zircon-type ZrSiO4, defect pair of Y incorporated on the Zr sublattice and the H interstitial (Y_Zr–H_i), spin-1/2 center with charge -1 and roughly C1 symmetry / PBEsol on HSE06 geometries (remark: this charge is never the stable one) / net spin on all the H atoms 0.01 electrons / net spin on all the O atoms 0.20 electrons / net spin on all the Si atoms 0.03 electrons / net spin on all the Y atoms 0.00 electrons / net spin on all the Zr atoms 0.76 electrons
antiferrodistortive STO, defect pair of Mg incorporated on the Ti sublattice and the H interstitial (Mg_Ti–H_i), spin-1/2 center with charge 0 and roughly C1 symmetry / PBEsol on HSE06 geometries (remark: this charge is never the stable one; some of the distortion may be the host's own) / net spin on all the H atoms 0.00 electrons / net spin on all the Mg atoms 0.00 electrons / net spin on all the O atoms 1.07 electrons / net spin on all the Sr atoms -0.01 electrons / net spin on all the Ti atoms -0.06 electrons
ferroelectric orthorhombic hafnia, defect pair of Mg incorporated on the Hf sublattice and the H interstitial (Mg_Hf–H_i), spin-1/2 center with charge 0 and roughly C1 symmetry / HSE06 (remark: this charge is never the stable one; the electron may be partly the host's own) / net spin on all the H atoms 0.00 electrons / net spin on all the Hf atoms -0.02 electrons / net spin on all the Mg atoms -0.01 electrons / net spin on all the O atoms 1.03 electrons
ordered Hf0.5Zr0.5O2 (Pc), defect pair of Si incorporated on the Hf sublattice and the H interstitial (Si_Hf–H_i), polar orthorhombic polymorph, (001) planes occupied alternately by hafnium and zirconium, defect with net charge 0, electron spin 1/2 and symmetry close to C1 / r²SCAN on HSE06 geometries (remark: this charge is never the stable one) / net spin on all the H atoms 0.22 electrons / net spin on all the Hf atoms 0.01 electrons / net spin on all the O atoms 0.35 electrons / net spin on all the Si atoms 0.39 electrons / net spin on all the Zr atoms 0.03 electrons